DFT results

| Crystal | System | Method | Remark | Summed Bader partial charge of the atoms supplied by the gas (transition state) [e] | Combined Bader charge of the atoms originally in the gas phase, with the products still adsorbed [e] |
|---|---|---|---|---|---|
| (101)-oriented α-cristobalite SiO₂ with 4.9 single surface silanol groups per square nanometer | etch step (*O)3ZrF + HF(g) → (*O)2ZrF2···*OH (HF adding across the Zr-O back bond; Zr in place of the reacting Si atom), cell area 1.63 nm² | r2SCAN+rVV10 | charges from the smooth valence density | -0.05 | 0.02 |